Crystal  Symmetry  System  Method  Remark  Result
aqueous AlCl2(H2O)-OAl(OH)2(H2O) + HF reaction (Al–O cleavage, Al2O3 cluster model)  -  3 additional explicit water molecules, 1 M etchant, pathway in which the metal first binds the incoming group  r²SCAN-D4/SMD//B3LYP-D4  this method missed its lab check; includes the metal's uptake of water; the metal may hold too few waters; forms with a further bridge, which can be much lower, were left out  relative Gibbs energy of the pre-reactive complex (25 °C, separated reactants as zero) -43.5 kJ/mol; G(TS1) − G(separated reactants) for Al–F formation at 25 °C -4.6 kJ/mol; ΔG(separated reactants → intermediate) at 25 °C, with the bond still intact and a new ligand other than water on the metal -57.3 kJ/mol; Gibbs free energy of TS2 (Al–O bond cleavage) relative to the separated reactants at 25 °C -21.4 kJ/mol; ΔG(separated reactants → product complex) at 25 °C -46.8 kJ/mol
aqueous oxidation of the Si-Si bond of SiHF2-SiH3 (a silicon cluster model) by H2O2 with F⁻  -  +3 explicit H2O, [preassociated etchant] = 1 M, stepwise oxidation  PBE0-D3(BJ)/SMD//B3LYP-D4  this method missed its lab check  overall free-energy barrier ΔG‡ (25 °C, largest climb from the reactants or any earlier minimum, even an off-pathway one) 46.1 kJ/mol; log10 of the Eyring rate constant per bond (s⁻¹) at 25 °C and 1 M preassociated etchant 4.7
NiCl2* → NiCl* + Cl* step on Ni-terminated δ-Ni2Si(100), indexed with b < a < c, at an Si precoverage of 13.4 nm⁻²  -  1.05 nm² surface supercell  optB88-vdW//rev-vdW-DF2  the same calculation in rev-vdW-DF2 missed its lab check on clean surfaces' barriers; the surface itself rearranges; it may split as it lands; the saddle is mainly another motion than the bond's breaking  ETS − EIS, with the adsorbed reactant as initial state 0.14 eV
reaction Ir(EtCp)(chd)* → Ir(cyclo[C(CHCH3)CHCHCHCH])(chd)* + H* on Ir(211) precovered with 5.5 H per nm²  -  1.82 nm² cell, chd: 1,3-cyclohexadiene  optB88-vdW//rev-vdW-DF2  the same calculation in rev-vdW-DF2 missed its lab check on clean surfaces' barriers; an adsorbate's ring lies on the surface, and has nearly left its metal  ETS − EIS, with the adsorbed reactant as initial state 0.84 eV
dissociation of adsorbed SiBrCl2 to adsorbed SiCl2 and Br on Sc/Si-terminated ScSi(010) (unit cell with c < a < b)  -  -  RPBE//rev-vdW-DF2  -  ETS − EIS, with the adsorbed reactant as initial state 0.06 eV
Al8SbAs7  F-43m  H on As's site, an ordered alloy, on the 24g site with 4 Al neighbours at a mean 2.47 Å  DD-RSH-CAM  a charge may not be stable  acceptor ionization energy (0/-) 1.61 eV; (0/-) defect level below the bottom of the conduction band 0.18 eV; (-/2-) defect level above the top of the valence band 1.70 eV; (-/2-) defect level below the bottom of the conduction band 0.08 eV
β-Si3N4  -  silicon-site vanadium, charge 0, spin 1/2, about Cs symmetry, nucleus: Si with 4 N at 1.72 to 1.74 Å, 3.05 Å from the atom with the most spin, mean of 2 alike  r²SCAN on HSE06 geometries  -  net spin within the atom's Voronoi cell 0.006 electrons
clean GaAs(110)  -  reaction PH3(g) → PH2* + H* (dissociative adsorption; PH2 goes to the Ga atom and H to the P atom) at two bonded surface atoms (bare Ga and bare P), 1.35 nm² cell  transition-state theory on rev-vdW-DF2//r²SCAN+rVV10  r2SCAN+rVV10 missed its lab check on barriers  log₁₀ of the rate of crossing the barrier from the gas, per free site, in s⁻¹, at p = 1 Torr and T = 400 °C -1.3; log₁₀ of the rate of crossing the barrier from the gas, per free site, in s⁻¹, at p = 1 Torr and T = 550 °C -0.5; log₁₀ of the rate of crossing the barrier from the gas, per free site, in s⁻¹, at p = 1 Torr and T = 700 °C 0.0; log₁₀ of the first-order rate constant for reaction from the adsorbed state, in s⁻¹, at 400 °C 4.3; log₁₀ of the first-order rate constant for reaction from the adsorbed state, in s⁻¹, at 550 °C 5.8; log₁₀ of the first-order rate constant for reaction from the adsorbed state, in s⁻¹, at 700 °C 6.8